Calculated properties

* vitreous GeO2, reaction Ge-O + H2 → Ge-H + H-O of one molecule with one Ge-O bond, mean over 3 typical bonds: r2SCAN on r2SCAN+rVV10 geometries (remark: barely checked against measurements; a learned potential made the glass; probably about 0.2 eV too low, to judge by coupled cluster on molecules; reducing the cations instead may be far more favourable) transition state energy ETS (referenced to the free gas and pristine glass) 2.11 eV, energy barrier relative to the most stable pre-reaction complex at the bond 2.10 eV
* amorphous HfO2 with 6.7×10¹⁴ OH/cm², reaction [C4H10O3P]H* + Hf(NMe2)4 → [C4H10O3P]Hf(NMe2)3* + HNMe2 (Hf(NMe2)4 = tetrakis(dimethylamido)hafnium) at a full inhibitor layer of butylphosphonic acid (bound by BuPO3H2 + OH* → PC4H10O3* + H2O; 3.3 per nm²), 1.19 nm² cell: HSE06-D3(BJ)//r2SCAN+rVV10 (remark: not checked against measurements; from a constrained structure, not a true saddle; one patch of a glass that a learned potential made; the top may be a constrained point on the way into the layer) ΔE‡ relative to the separated reactants -0.46 eV